indium gallium zinc oxide in R3m, substitutional Er on the Zn site, ordered host, 1×10²⁰ defects per cm³ in charge state +1, excluding free-carrier scattering by PBEsol (partly with r2SCAN force constants) + T-matrix and Boltzmann transport (remark: the same calculation in r2SCAN missed its lab check on dopants that give free carriers; the defect's scattering is probably a little low; the real, disordered material conducts heat much less well) => mode-averaged phonon-defect scattering rate at ν = 0.5 THz 0.058 ns⁻¹, mode-averaged phonon-defect scattering rate at ν = 1 THz 1.4 ns⁻¹, mode-averaged phonon-defect scattering rate at ν = 1.5 THz 18 ns⁻¹, mode-averaged phonon-defect scattering rate at ν = 2 THz 89 ns⁻¹
α-gallium oxide in R-3c, Si interstitial, +4 charge state, 1 × 10²⁰ defects per cm³, excluding phonon scattering by free carriers by r2SCAN + T-matrix and Boltzmann transport (remark: this method missed its lab check on dopants that give free carriers; the defect's scattering is probably a little low) => mode-averaged phonon-defect scattering rate at ν = 1.5 THz 13 ns⁻¹, mode-averaged phonon-defect scattering rate at ν = 2 THz 43 ns⁻¹, mode-averaged phonon-defect scattering rate at ν = 3 THz 290 ns⁻¹, mode-averaged phonon-defect scattering rate at ν = 4 THz 200 ns⁻¹, mode-averaged phonon-defect scattering rate at ν = 6 THz 200 ns⁻¹, mode-averaged phonon-defect scattering rate at ν = 8 THz 260 ns⁻¹